Computed values

When ordered Mg0.4Zn0.6O (R3m) is calculated with PBE, the average volume per atom is 12.3 Å3/atom.

When FePO4 (Cmcm) (+2% biaxial strain in the (001) plane, other dimensions held) is calculated with PBE, the mean nearest-neighbour (NN) spacing is 1.616 Å, the smallest first-neighbour distance of oxygen is 1.541 Å and the longest O bond length in the first coordination shell is 1.578 Å.